Calculations on hexafluoroacetylacetone (enol) adsorbed on bare monoclinic HfO2(-111) (0.76 intact molecules per nm²) with r2SCAN+rVV10 (remark: at best metastable, as a reacted form is lower in r2SCAN+rVV10) yield a shortest bond from adsorbate F to surface Hf of 2.71 Å, a shortest bond from adsorbate O to surface Hf of 2.09 Å, a shortest bond from adsorbate C to surface O of 1.37 Å, a largest change in C-O bond length on adsorption of 0.162 Å, a largest change in C-C bond length on adsorption of 0.128 Å and a largest change in C-F bond length on adsorption of 0.065 Å. With B2GP-PLYP-D3(BJ)//ωB97X-D3(BJ), we obtain for dissociative electron attachment to gas-phase GeFBr$_2$ yielding GeFBr⁻ + Br (remark: not checked against measurements) a thermochemical threshold energy at 0 K of 0.12 eV. Calculations on the reaction O-H* + MoO2Cl2 → O-MoO2Cl* + HCl at a full inhibitor layer of butyltrihydroxysilane (bound by Si(nBu)(OH)3 + H* → SiC4H11O2* + H2O; 2.8 per nm²), less one molecule per cell, on a-SiO$_2$ with a surface OH coverage of 4.1 per nm² (1.45 nm² surface unit cell) with optB88-vdW//r2SCAN+rVV10 (remark: not checked against measurements; one patch of a glass that a learned potential made; the slab has a lower form) yield a transition-state energy (relative to the separated reactants) of -0.60 eV, an activation barrier (from the adsorbed state) of 0.44 eV, a reaction energy (from the separated reactants to the adsorbed products) of -1.07 eV and a reaction energy (from the separated reactants to the separated products) of -0.59 eV. With ωB97M-V//r2SCAN+rVV10, we obtain for the reaction N-H* + HfCp(NMe2)3 → N-Hf(C5H5)(NMe2)2* + HNMe2 (HfCp(NMe2)3 = (cyclopentadienyl)tris(dimethylamido)hafnium) on amorphous Si3N4 with 4.3 F and 4.3 NH per nm² (1.16 nm² cell) (remark: not checked against measurements; its edge-sharing tetrahedra may be unusually reactive; one patch of a glass that a learned potential made; the slab has a lower form) a reaction energy (from the separated reactants to the separated products, with the surface annealed) of -1.05 eV. With CCSD(T)//ωB97X-D3(BJ), we obtain for the gas-phase dissociative electron attachment e⁻ + Se(OH)(OiPr) → Se(OH) + OiPr⁻ (remark: not checked against measurements) a thermochemical threshold energy at 0 K of 0.78 eV. With rev-vdW-DF2, we obtain for the reaction AlClF* → AlF* + Cl* on Al/Ir-terminated IrAl(110) (remark: this method puts whole depositions too far uphill) a reaction energy (each species adsorbed separately) of 0.26 eV. Calculations on a Ga atom (neighbours O at 1.90, 1.92, 1.97, 1.98 and 1.99 Å; nearest metal Zn at 2.80 Å; 3.74 Å from the defect) at interstitial H (charge 0; as H on metal; nearest metals Zn at 1.7 Å, Ga at 2.2 Å, Ga at 2.7 Å, In at 2.9 Å and Zn at 3.2 Å) in amorphous InGaZnO4 (cooled at 3 K/ps) with DFT-r2SCAN (remark: a learned potential made the glass; this method's Ga and In couplings were 30 to 70% too small in two measured radicals; the isotropic part lacks core polarization; this form is never the stable one in HSE06) yield an isotropic ⁶⁹Ga hyperfine coupling of -35.9 MHz, a principal ⁶⁹Ga hyperfine value (smallest in size) of -34.2 MHz, a principal ⁶⁹Ga hyperfine value (middle in size) of -36.6 MHz and a principal ⁶⁹Ga hyperfine value (largest in size) of -36.8 MHz. With rev-vdW-DF2//r2SCAN+rVV10, we obtain for the reaction RuO4 → RuO3* + O* at a full inhibitor layer of methanesulfonic acid (bound by MeSO3H → CH3SO3* + ½ H2; 5.7 per nm²), less one molecule per cell, on Ru (0001), bare (1.57 nm² surface unit cell) (remark: not checked against measurements; from a constrained structure, not a true saddle; the inhibitors move aside, over an unknown barrier) a transition-state energy (relative to the separated reactants) of -1.83 eV and a shift of the transition-state energy by the inhibitor (inhibited less uninhibited surface, each at its best site) of 2.70 eV. Calculations on the $\mathrm{Li_{In}}$ defect in cubic In$_2$O$_3$ (In site type: 6 × O at mean 2.19 Å, spin polarization 1 μB at q = +1 and 0 μB at q = 0) with DD-r2SCAN + one-dimensional multiphonon theory with HSE06 coupling (remark: the same atoms are lower as another defect; the carrier changes its orbital on the way; other routes probably dominate; depends on where the coupling is taken; such values missed their lab check badly, and real capture can be far faster) yield a direct multiphonon capture cross-section at 300 K (electron capture at charge +1) of 3.6e-18 cm². With ωB97M-V/SMD//B3LYP-D4, we obtain for the aqueous cleavage of the Si-N bond of Si(SiH3)(NH2)2-NHSiH3 (a cluster model of silicon-rich nitride) by H3PO4 (3 further explicit waters, etchant at 1 mol/L, associative path) (remark: this method missed its lab check; probably overstates the barrier, as another protonated group would leave first; ωB97M-V's Si-N barriers are far below those from measured etch rates) a gas-phase electronic part of the Gibbs energy barrier at 25 °C of 199.5 kJ/mol, a continuum solvation part of the Gibbs energy barrier at 25 °C of -126.4 kJ/mol, a zero-point part of the Gibbs energy barrier at 25 °C of -11.4 kJ/mol, a thermal enthalpy part of the Gibbs energy barrier at 25 °C of -5.1 kJ/mol and an entropic (-TΔS) part of the Gibbs energy barrier at 25 °C of 11.3 kJ/mol. Calculations on a Ge dangling bond (backed by two Ge and one Si) near the interface of SiO2 on relaxed Si0.25Ge0.75(001) (0.5 Å into the Si0.25Ge0.75 from interface 2, total charge +1, reaction: Ge-H + H in a bond of the channel → bare Ge + H2) with HISS (remark: one path at one site in one model; the reactants have a lower arrangement; the same calculation in HSE06 missed its lab check) yield a forward barrier of 1.09 eV and a reaction energy (final less initial state) of 0.30 eV. Calculations on MoOCl4 adsorbed on a full inhibitor layer of bis(dimethylamino)dimethylsilane (bound by SiMe2(NMe2)2 → SiC4H12N* + C2H6N*; 1.1 per nm²), less one molecule per cell, on pristine TiN(100) (1.78 nm² surface unit cell) with transition-state theory on optB88-vdW//r2SCAN+rVV10 (remark: not checked against measurements; its electronic state is in doubt; with estimated vibrations) yield a Arrhenius activation energy of molecular desorption (400 °C) of 5.70 eV, a log10 of the rate constant of molecular desorption in s⁻¹ (250 °C) of -36.0, a log10 of the rate constant of molecular desorption in s⁻¹ (400 °C) of -23.8 and a log10 of the rate constant of molecular desorption in s⁻¹ (550 °C) of -16.0.